First-principles data

Formula	Case	Method	Remark	E_seg^FS, substitutional solute from bulk NiAl to the NiAl fracture surface (negative = bound) [eV]
W substituting for Al at the coincidence interface of NiAl(110) with Ru(0001)	one solute atom per 0.93 nm², matched at 8:15 surface cells, rotated by 30°, Ru strained by -0.2% and -2.2%	r²SCAN	not checked against measurements; an idealized interface, with no sites tried inside the Ru; the conductor would break within itself first	-0.33